Calculated properties

DFT (r2SCAN) gives Al2 Ga1 Sb3 (space group P3m1, no. 156) (uniaxially strained by -1.2% along [0001]) a theoretical energy gap of 0.64 eV.
HSE06@PBE gives In2Ga3P3As2 (space group Cm) (-0.75% biaxial strain in the (100) plane) a theoretical energy gap of 1.21 eV.